Simulation summary

gas-phase dissociative electron attachment e⁻ + MoEtCl → MoCl⁻ + C2H5 by ωB97M-V//ωB97X-D3(BJ) (remark: not checked against measurements; a ground state's spin is unsure) => thermodynamic threshold (T = 0 K) 1.34 eV
otherwise uncovered (10-10) surface of GaN, reaction H* + H* → H2(g) (recombinative desorption) at two bonded surface atoms (Al-H and N-H), surface supercell of 1.32 nm² by RPBE//r2SCAN+rVV10 (remark: not checked against measurements) => ΔE to the non-interacting products (reaction energy) 1.42 eV, reaction energy to the adsorbed products, before desorption 1.38 eV, energy needed to release the adsorbed product into the gas phase 0.04 eV
reaction RuCp2* → Ru(cyclo[CCHCHCHCH])(Cp)* + H* on Ru(0001) precovered with 7.5 NH per nm², A = 1.59 nm² by optB88-vdW//rev-vdW-DF2 (remark: the same calculation in rev-vdW-DF2 missed its lab check on clean surfaces' barriers; any barrier to entering the layer is left out) => energy of the activated complex relative to the reactant in the gas phase -0.32 eV
Zn/Zr co-substituted wurtzite AlN with cation-site fractions of 8.33% Zn and 8.33% Zr, (0001) film, +3% biaxial strain, one Al40Zn4Zr4N48 SQS, single-domain by r2SCAN+rVV10 (remark: not checked against measurements) => stiffness coefficient C11 315 GPa, stiffness coefficient C12 108 GPa, stiffness coefficient C13 112 GPa, stiffness coefficient C33 240 GPa, stiffness coefficient C44 117 GPa
e + ZnCl → Zn+ + Cl- + e (ion-pair production, gas phase) by PBE0-D3(BJ)//ωB97X-D3(BJ) (remark: not checked against measurements) => thermodynamic threshold (T = 0 K) 8.00 eV
8-formula-unit CaTiO3 perovskite supercell with 1 Sn substituted for Ti, P1 space group, no applied stress by HSE06 on r2SCAN+rVV10 geometries (remark: not checked against measurements) => calculated band gap 4.1 eV
fluorinated beta-Ga2O3(010), 11.6 F/nm², reaction Ga(py)* + 3 F* → Ga vacancy + GaF3(py)(g) (py = pyridine) at a top Ga atom (originally bonded to 3 F and 2 O), cell area 1.37 nm² by ωB97M-V//r2SCAN+rVV10 (remark: not checked against measurements; the surface is metastable, as it has a lower form) => energy to desorb the etch product 5.23 eV
aqueous cleavage of the Si-B bond of Si(OH)3-BH3⁻ (a cluster model of boron-doped silicon) by HF, explicit solvation by 3 extra waters, 1 molar etchant, direct channel, not via an adduct by r2SCAN-D4/SMD//B3LYP-D4 (remark: this method missed its lab check) => Gibbs free energy of activation ΔG‡ at 25 °C for the greatest climb from the reactants or any previously reached minimum 58.5 kJ/mol, per-bond log10 TST rate (rate in s⁻¹) for 1 M etchant at T = 25 °C 2.5